- LiCr5Te8 in F-43m: r2SCAN+rVV10 average QTAIM atomic volume of Li 3.8 Å3, average QTAIM atomic volume of Cr 13.3 Å3, average QTAIM atomic volume of Te 37.3 Å3
- Sr₃Ga₂Al₃ in P6₃/mmc: DFT (r2SCAN) bulk modulus B0 45 GPa
- Ca₃Ag₇Ga₄ in C2/m: DFT (r2SCAN) imaginary part of the interband dielectric function at 0.5 eV 87, imaginary part of the interband dielectric function at 0.75 eV 60, imaginary part of the interband dielectric function at 1 eV 40, imaginary part of the interband dielectric function at 1.25 eV 31, imaginary part of the interband dielectric function at 1.5 eV 25, imaginary part of the interband dielectric function at 2 eV 15
- Y₄Pd₂Ga₅ in P2/m: DFT (r2SCAN) main component Vzz of the EFG tensor at Pd 14.8 ×10²¹ V/m², asymmetry parameter η of the Pd EFG tensor 0.18, magnitude of e²qQ/h at the Pd site 236 MHz, highest Pd NQR frequency 70.3 MHz
- SrZnV₂O₇ in P2₁/c: DFT (r2SCAN) minimum V–O interatomic distance 1.65 angstrom, minimum Zn–O interatomic distance 1.95 angstrom, minimum Sr–O interatomic distance 2.52 angstrom
- VWMo in Amm2: DFT (r2SCAN) computed band gap Eg 0.00 eV
- CaMg₂Ni₉ in R-3m: DFT (r2SCAN) plasma energy ħω_p 3.70 eV, root-mean-square Fermi velocity 3.09 ×10⁵ m/s, resistivity–mean free path product (ρλ) 12.9 ×10⁻¹⁶ Ω m², smallest principal plasma frequency 3.34 eV, largest principal plasma frequency 3.86 eV, ρ0λ along the best axis 12.0 ×10⁻¹⁶ Ω m²
- ordered SrIn₀.₇₅Al₀.₂₅ in Pmm2: DFT (r2SCAN) (remark: metallic, and in good metals electrons carry most of the heat) B/G 1.48, longitudinal elastic wave velocity (vl) 3.56 km s⁻¹, transverse sound velocity 2.13 km s⁻¹, mean sound velocity vm 2.35 km s⁻¹, Debye characteristic temperature 214 K, minimum phonon thermal conductivity 0.41 W m-1 K-1
- Ba₃Ag₂In₃ in C2/m: DFT (r2SCAN) main component Vzz of the EFG tensor at Ag 14.6 ×10²¹ V/m², asymmetry parameter η of the Ag EFG tensor 0.31
- Sc4Pt3Ge in R-3m: DFT (r2SCAN) computed band gap Eg 0.00 eV
- RbNaPuCl₆ in P-31c: r2SCAN+U net magnetization 0.44 Bohr magnetons per atom
- Hg(IO₃)₂ (mercury diiodate) in P2₁: r2SCAN+rVV10 E_above_hull 0.0 meV per atom, cohesive energy (E_coh) 2.70 eV per atom, density 6.56 g cm⁻³, heat of formation with spin-orbit effects included -0.381 eV per atom
- BiMoO₄Cl in C2/m: r2SCAN shifted to the HSE06 gap real part of the refractive index for E ∥ b at 589 nm 2.09, principal refractive index at 589 nm (axis inclined 4° to c) 2.16, refractive index (589 nm, nearly ⊥ bc plane) 2.24
- UI₂Br₂ in C2/c: r2SCAN+rVV10 minimum U–Br interatomic distance 2.86 angstrom, minimum U–I interatomic distance 2.88 angstrom
- Rb2KMg2Cl7 in I4/mmm: r2SCAN+rVV10 energy offset between the first and second valence bands 0.00 eV
- Ba₃GaAs in C2/m: r2SCAN+rVV10 volume magnetization μ0M 0.001 T, P(EF) -64 %
- K₃Sc₃HfS₈ in R-3m: DFT (r2SCAN) electron occupation of the 3p subshell per potassium atom 6.0, occupied K 3p band centre relative to the VBM -13.27 eV, electron occupation of the 3d subshell per scandium atom 1.6, electron occupation of the 5d subshell per hafnium atom 2.5, electron occupation of the 3p subshell per sulfur atom 4.9, occupied S 3p band centre relative to the VBM -1.97 eV
- LaNiGe₃ in Cmmm: DFT (r2SCAN) volume-specific absorption cross-section σ_abs/V of a small sphere in H₂O (400–700 nm) 15 μm²/μm³, volume-specific absorption cross-section σ_abs/V of a small sphere in H₂O (700–1350 nm) 4.8 μm²/μm³
- HfAuIn2 in P4/mmm: DFT (r2SCAN) heat of formation -0.31 eV per atom
- GeTeCl in P-1: r2SCAN+rVV10 occupied Te 5p band centre relative to the VBM -3.09 eV, electron occupation of the 3p subshell per chlorine atom 5.4, occupied Cl 3p band centre relative to the VBM -3.87 eV
- ZrRuSi in Pnma: DFT (r2SCAN) colour parameter L* 76, colour parameter a* 0.00, b* 2, colour coordinate C* (CIELAB) 2
- TaV6Mo5 in Cmmm: DFT (r2SCAN) bulk resistivity times mean free path along the axis where the product is largest 8.43 ×10⁻¹⁶ Ω m²
- K2Co3Se4 in Fmmm: DFT (r2SCAN) heat of formation -0.65 eV per atom
- GaSBr₇ in Pc: r2SCAN+rVV10 average QTAIM atomic volume of Ga 12.5 Å3, average QTAIM atomic volume of S 17.9 Å3, average QTAIM atomic volume of Br 36.7 Å3